{"compound": "reaction cyclo[C(C)CCHC(CC)CHCH]* → CCHC(CC)CHCHCC* on Ru(0001) precovered with 9.8 O per nm²", "system": "1.02 nm² of surface per periodic cell", "method": "harmonic transition-state theory on optB88-vdW//rev-vdW-DF2", "remark": "the same calculation in rev-vdW-DF2 missed its lab check on clean surfaces' barriers; the layer rearranges into a higher form than its reference, and a lower one may exist", "log10 k_fwd (s⁻¹) at 200 °C": 1.9, "log10 k_fwd (s⁻¹) at 300 °C": 4.1, "log10 k_fwd (s⁻¹) at 400 °C": 5.6}
{"compound": "SiClF* on Si-terminated Mo₅Si₃(110)", "method": "RPBE//rev-vdW-DF2", "remark": "the same calculation in rev-vdW-DF2 missed its lab check", "formation energy with HF(g), SiH₄(g), HCl(g) and H₂(g) as reference species [eV]": -2.26}
{"compound": "bare W(110)", "system": "one impact of a neutral 35 eV Ar atom, incident along the normal, on a line that passes 0.87 Å from W at the top and 0.84 Å from W 2.1 Å below the top, slab at 0 K", "method": "r2SCAN molecular dynamics", "remark": "one trajectory, not a mean", "kinetic energy of the remaining atoms at the end of the simulation (344 fs) [eV]": 3.60, "final potential energy gain after 344 fs [eV]": 5.44, "energy extracted by the damping forces emulating the rest of the solid over the whole 344 fs run [eV]": 5.41}
{"compound": "CH2 adsorbed on α-quartz SiO2(0001) with 9.7 geminal silanols per nm²", "system": "coverage 0.70 per nm², reacted: CH3O (with OH from the surface, on Si)", "method": "RPBE-D3//r2SCAN+rVV10", "remark": "the same calculation in r2SCAN+rVV10 missed its lab check; other products may be lower", "reaction energy for chemisorption from the gas, with reaction at the surface (negative = exothermic) [eV]": -2.65}
{"compound": "amorphous Ga₂O₃ (a-Ga₂O₃)", "system": "O atom (bonded to 3 Ga; 3.60 Å from the defect) at an O vacancy holding two H (charge +2; as one H on metal and a hydroxyl; the missing O was bonded to 3 Ga; nearest metals Ga at 1.8 Å, Ga at 1.8 Å, Ga at 2.6 Å, Ga at 3.1 Å and Ga at 3.5 Å)", "method": "HSE06 on r2SCAN geometries", "remark": "such values missed their lab check; a learned potential made the glass", "¹⁷O quadrupolar coupling constant C_Q [MHz]": 6.20}
{"compound": "loss of one O atom from adsorbed CH₂CO to the Pt(111) surface, leaving CH₂C* and O*", "method": "rev-vdW-DF2", "remark": "this method missed its lab check", "ETS − EIS, with the adsorbed reactant as initial state [eV]": 2.19, "energy of the activated complex relative to the reactant in the gas phase [eV]": 0.33}
{"compound": "Mn substituted for Ti at the (011) twin boundary in TiSi₂ (C54 structure)", "system": "0.88 solutes/nm², a < b < c setting", "method": "LDA + Landauer transport", "remark": "the same calculation in r2SCAN missed its lab check on pure metals' clean boundaries; the solute hardly binds there; the solute's site lies off the boundary plane; what a magnetic solute adds depends strongly on the functional; the functionals differ on the solute's moment; may not be converged; its magnetic state is unsure", "solute contribution to the specific grain boundary resistance [fΩ m²]": 0.282, "Sharvin-corrected specific resistance [fΩ m²]": 1.08, "average reflection probability R [%]": 39.7, "conductance per area from the Landauer formula [×10¹⁵ S/m²]": 0.3683}
{"compound": "the aqueous cleavage of the Ge-H bond of GeH(GeH3)2-H (a cluster model of germanium) by HF", "system": "4 further explicit waters, etchant at 1 mol/L, direct path with no adduct", "method": "ωB97M-V/C-PCM//B3LYP-D4", "remark": "this method missed its lab check; ωB97M-V's barriers for Ge and SiGe are far above those from measured etch rates", "activation free energy at 25 °C (largest rise from the reactants or any earlier minimum) [kJ/mol]": 156.9, "decadic logarithm of the Eyring–Polanyi rate per bond in s⁻¹ at 25 °C with etchant at 1 mol dm⁻³": -14.7}
{"compound": "IGZO", "space_group": "P2/m, #10", "system": "complex of a magnesium-on-zinc substitution and the oxygen self-interstitial, Ga and Zn ordered in rows, charge +1, spin 1/2, about Cs symmetry, nucleus: O with 1 O at 1.33 Å, 1 Mg at 2.12 Å and 1 In at 2.23 Å, part of the defect and with the most spin, mean of 2 alike", "method": "PBEsol on HSE06 geometries", "isotropic ¹⁷O HFCC [MHz]": -18.1, "¹⁷O anisotropic hfi parameter (A∥ − a)/2 [MHz]": -69.3, "atomic spin population (Voronoi partitioning) [electrons]": 0.397}
{"compound": "CH₃Cl adsorbate on an ε-TaN(10-11) slab with N termination", "method": "detailed balance with unit sticking on r2SCAN+rVV10//rev-vdW-DF2", "remark": "the same calculation in rev-vdW-DF2 missed its lab check on binding energies", "base-10 logarithm of the desorption rate constant in s⁻¹ at 200 °C": 2.6, "base-10 logarithm of the desorption rate constant in s⁻¹ at 300 °C": 4.7, "base-10 logarithm of the desorption rate constant in s⁻¹ at 400 °C": 6.2}
{"compound": "O vacancy near the interface of m-HfO₂(001) on a-SiO₂", "system": "d = 0.7 Å from interface 1 into m-HfO₂", "method": "HSE06 hybrid DFT", "remark": "one site in one model; shallow levels aren't counted", "stable charge q for EF at the VBM of monoclinic HfO₂ [e]": 2, "defect charge state favoured when the Fermi level sits at the conduction-band minimum of m-HfO₂ [e]": 0.00}
{"compound": "hydroxylated monoclinic ZrO₂(-111) surface (4.5 bridging OH/nm²)", "system": "O atom (bonded to H and C, and to Zr of the surface; donating an H bond to O) of intact adsorbed HCOOH, adsorbate coverage of 0.75 per nm²", "method": "PBEsol ΔSCF on r2SCAN+rVV10 geometries", "remark": "not checked against measurements; at best metastable, as a reacted form is lower; a bond of the surface opens", "change in oxygen 1s binding energy from that of oxygen bonded to hydrogen and carbon in HCOOH vapor [eV]": -3.48}
{"compound": "Cu(S₂O₃)(H₂O)₃⁻ (aq)", "system": "roughly seesaw, singlet, ligand bound by 1 S; ligand, in any protonation state: thiosulfate", "method": "B3LYP-D4/C-PCM with 12 explicit outer waters", "average distance between Cu and the ligand's coordinating S [Å]": 2.216, "mean copper–oxygen distance for inner-sphere water ligands [Å]": 2.268, "H-bond count with outer waters (solute as donor)": 4, "number of H-bonds accepted by the solute from the outer waters": 7}
{"compound": "niobium", "space_group": "Im-3m, #229", "system": "interstitial F at the 1/2⟨111⟩ edge dislocation, slip vector 1/2⟨111⟩ on (110), line sense along ⟨112⟩, one defect per 8.0 Å of dislocation length", "method": "DFT (PBEsol)", "nearest-neighbor distance of F at the dislocation core [Å]": 2.15, "Löwdin atomic charge of F at the dislocation core [e]": -0.38, "distance of the lowest-energy site from the dislocation core centre [Å]": 2.0, "percentage excess in Voronoi volume at its preferred site in the pristine core [%]": 4.4}
{"compound": "F-terminated Si(100)-(2×1) (one F per dimer atom)", "system": "etch step (*Si)2(*SiF)Si• + HCl(g) → (*Si)2(*SiF)SiCl + H(g) (the dangling bond taking Cl from HCl), computational cell spanning 1.18 nm² in the surface plane", "method": "r2SCAN+rVV10", "remark": "this method missed its lab check on barriers; semilocal DFT tends to lower or remove radicals' barriers", "ΔE‡ relative to the adsorbed reactants [eV]": 0.89, "E(TS) − E(separated reactants) [eV]": 0.59, "reverse activation energy relative to the adsorbed products [eV]": 0.21, "overall Ea (max. rise from any state to a later one, incl. desorption) [eV]": 0.89}
{"compound": "Si0.5Ge0.5(100), with OH on each dimer's Si and H on its Ge, on alternate sides of the row", "system": "reaction OH* + aniline → NHPh* + H2O, cell footprint 1.22 nm²", "method": "r2SCAN+rVV10", "remark": "not checked against measurements; one random arrangement of the alloy", "E(adsorbed products) − E(separated reactants) [eV]": -0.50, "ΔEr for non-interacting reactants going to non-interacting products [eV]": 0.16, "E_des of the gaseous product [eV]": 0.66}